Computed values

## substitutional Al at the Si site 3.0 Å below the Co/Si-terminated CoSi(100) surface
r²SCAN+rVV10 on rescaled rev-vdW-DF2 geometries results
remark: the same calculation in rev-vdW-DF2 missed its lab check on pure metals; the slab may have a lower magnetic state; the clean slab may be magnetic
Al_Si defect formation energy with chemical potentials from solid Al and solid Si: 0.07 eV

## Ru_Nb in NbSi2(10-12) (Si-terminated, site depth 3.3 Å)
r²SCAN+rVV10 on rescaled rev-vdW-DF2 geometries results
remark: the same calculation in rev-vdW-DF2 missed its lab check on pure metals
Ru_Nb defect formation energy with chemical potentials from solid Ru and solid Nb: 0.52 eV
segregation energy E_seg with respect to the same type of site at a depth of 4.1 Å (negative if this site is favoured): -0.26 eV

## Br_Al in RhAl(110) (Al/Rh-terminated, site depth 2.2 Å)
BEEF-vdW on rescaled rev-vdW-DF2 geometries results
remark: the same calculation in rev-vdW-DF2 missed its lab check on pure metals
energy to replace one aluminum atom with bromine, referred to gaseous HBr less half a molecule of H2 and to solid aluminum: 5.59 eV
segregation energy E_seg with respect to the same type of site at a depth of 4.3 Å (negative if this site is favoured): -0.49 eV

## Ni_Co in CoSi2(110) (Co/Si-terminated, site depth 1.9 Å)
RPBE on rescaled rev-vdW-DF2 geometries results
remark: the same calculation in rev-vdW-DF2 missed its lab check on pure metals
substitution energy (Ni taken from ferromagnetic solid Ni, Co returned to ferromagnetic solid Co): 0.01 eV
segregation energy E_seg with respect to the same type of site at a depth of 3.8 Å (negative if this site is favoured): -0.04 eV

## single S_Al defect 5.3 Å beneath the Al-terminated Al3Ta(110) surface
RPBE on rescaled rev-vdW-DF2 geometries results
remark: the same calculation in rev-vdW-DF2 missed its lab check on pure metals
substitutional formation energy E_f (μ_S from gaseous H2S minus H2, μ_Al from bulk solid Al): 2.14 eV

## substitutional Ta at a site 2.2 Å below the W(110) surface
rev-vdW-DF2 results
remark: this method missed its lab check on pure metals
Ta_W defect formation energy with chemical potentials from solid Ta and solid W: -0.48 eV
segregation energy E_seg with respect to the same type of site at a depth of 4.4 Å (negative if this site is favoured): 0.02 eV

## O in place of one Ti atom 4.2 Å below the TiN(100) surface, O relaxes off the site
r²SCAN+rVV10 on rescaled rev-vdW-DF2 geometries results
remark: the same calculation in rev-vdW-DF2 missed its lab check on pure metals; run without spin, though it may be magnetic
substitutional formation energy E_f (μ_O from gaseous H2O minus H2, μ_Ti from bulk solid Ti): 6.48 eV

## Mg in place of one Mo atom 1.4 Å below the Mo(100) surface
BEEF-vdW on rescaled rev-vdW-DF2 geometries results
remark: the same calculation in rev-vdW-DF2 missed its lab check on pure metals
Mg_Mo defect formation energy with chemical potentials from solid Mg and solid Mo: 1.02 eV

## substitutional Br at the Si site 4.9 Å below the Ni/Si-terminated NiSi(111) surface, b < a < c setting
RPBE on rescaled rev-vdW-DF2 geometries results
remark: the same calculation in rev-vdW-DF2 missed its lab check on pure metals
energy to replace one silicon atom with bromine, referred to gaseous HBr less half a molecule of H2 and to solid silicon: 3.63 eV

## W in place of one Rh atom 5.2 Å below the Rh(110) surface
rev-vdW-DF2 results
remark: this method missed its lab check on pure metals
W_Rh defect formation energy with chemical potentials from solid W and solid Rh: -1.11 eV

## single Ta_Si defect 0.4 Å beneath the Si-terminated TaSi2(10-12) surface
BEEF-vdW on rescaled rev-vdW-DF2 geometries results
remark: the same calculation in rev-vdW-DF2 missed its lab check on pure metals
Ta_Si defect formation energy with chemical potentials from solid Ta and solid Si: 1.89 eV
segregation energy E_seg with respect to the same type of site at a depth of 4.2 Å (negative if this site is favoured): 0.06 eV

## substitutional S at a site 2.3 Å below the Pt(111) surface, S moves off-site on relaxation
r²SCAN+rVV10 on rescaled rev-vdW-DF2 geometries results
remark: the same calculation in rev-vdW-DF2 missed its lab check on pure metals
substitutional formation energy E_f (μ_S from gaseous H2S minus H2, μ_Pt from bulk solid Pt): 0.52 eV
segregation energy E_seg with respect to the same type of site at a depth of 4.6 Å (negative if this site is favoured): -0.43 eV

## Ga_Ir in the first atomic plane of stepped Ir(211)
rev-vdW-DF2 results
remark: this method missed its lab check on pure metals
E_form(Ga_Ir) with respect to GaH3(g) − 3/2 H2(g) and solid Ir: -3.44 eV
segregation energy E_seg with respect to the same type of site at a depth of 4.6 Å (negative if this site is favoured): -1.80 eV

## C_Si in TiSi(210) (Si/Ti-terminated, site depth 0.7 Å), axes b < c < a
r²SCAN+rVV10 on rescaled rev-vdW-DF2 geometries results
remark: the same calculation in rev-vdW-DF2 missed its lab check on pure metals
substitutional defect formation energy (μ_C from gaseous CH4 minus 2 H2, μ_Si from bulk solid Si): 3.39 eV
segregation energy E_seg with respect to the same type of site at a depth of 5.0 Å (negative if this site is favoured): 0.24 eV

## substitutional Ru at the Ir site 0.3 Å below the Al/Ir-terminated IrAl(110) surface
BEEF-vdW on rescaled rev-vdW-DF2 geometries results
remark: the same calculation in rev-vdW-DF2 missed its lab check on pure metals
Ru_Ir defect formation energy with chemical potentials from solid Ru and solid Ir: 0.69 eV
segregation energy E_seg with respect to the same type of site at a depth of 4.4 Å (negative if this site is favoured): 0.58 eV

## Hf_Ti in Al3Ti(110) (Al-terminated, site depth 4.0 Å)
RPBE on rescaled rev-vdW-DF2 geometries results
remark: the same calculation in rev-vdW-DF2 missed its lab check on pure metals; run without spin, though it may be magnetic
Hf_Ti defect formation energy with chemical potentials from solid Hf and solid Ti: 0.12 eV

## substitutional Ag on one Si site 4.4 Å below the Si-terminated (112) surface of tetragonal MoSi2
RPBE on rescaled rev-vdW-DF2 geometries results
remark: the same calculation in rev-vdW-DF2 missed its lab check on pure metals
Ag_Si defect formation energy with chemical potentials from solid Ag and solid Si: 3.06 eV

## As_Al in CoAl(110) (Al/Co-terminated, site depth 4.1 Å)
RPBE on rescaled rev-vdW-DF2 geometries results
remark: the same calculation in rev-vdW-DF2 missed its lab check on pure metals
E_form(As_Al) with respect to AsH3(g) − 3/2 H2(g) and solid Al: 1.01 eV

## Ir substituted at the Ta position in non-crystalline Ta4N, average over sites
PBEsol on r²SCAN geometries results
remark: not checked against measurements; a learned potential made the glass
substitutional energy with respect to bulk iridium and bulk tantalum: -0.03 eV

## single F_Si defect 4.4 Å beneath the Si-terminated (111) surface of C54-TiSi2, axis convention a < b < c
rev-vdW-DF2 results
remark: this method missed its lab check on pure metals; the clean surface is partly reconstructed
energy to replace one silicon atom with fluorine, referred to gaseous HF less half a molecule of H2 and to solid silicon: 1.88 eV

## O-substituted Al(111) (one host atom replaced in the top layer), O moves off-site on relaxation
r²SCAN+rVV10 on rescaled rev-vdW-DF2 geometries results
remark: the same calculation in rev-vdW-DF2 missed its lab check on pure metals; metastable, as the impurity lies lower away from the site
substitutional formation energy E_f (μ_O from gaseous H2O minus H2, μ_Al from bulk solid Al): -0.93 eV
segregation energy E_seg with respect to the same type of site at a depth of 4.7 Å (negative if this site is favoured): -0.43 eV

## Ag substituted at the Ti position in non-crystalline Ti35Al15N50, average over sites
DFT-r2SCAN results
remark: not checked against measurements; a learned potential made the glass
substitutional energy with respect to bulk silver and bulk titanium: 3.59 eV

## As in place of one Mo atom 0.6 Å below the Si-terminated Mo3Si(110) surface, As relaxes off the site
r²SCAN+rVV10 on rescaled rev-vdW-DF2 geometries results
remark: the same calculation in rev-vdW-DF2 missed its lab check on pure metals
E_form(As_Mo) with respect to AsH3(g) − 3/2 H2(g) and solid Mo: 0.05 eV
segregation energy E_seg with respect to the same type of site at a depth of 4.1 Å (negative if this site is favoured): -1.27 eV

## B_Al in RuAl(110) (Al/Ru-terminated, site depth 2.1 Å)
BEEF-vdW on rescaled rev-vdW-DF2 geometries results
remark: the same calculation in rev-vdW-DF2 missed its lab check on pure metals
E_form(B_Al) with respect to BH3(g) − 3/2 H2(g) and solid Al: 1.07 eV
segregation energy E_seg with respect to the same type of site at a depth of 4.2 Å (negative if this site is favoured): -0.14 eV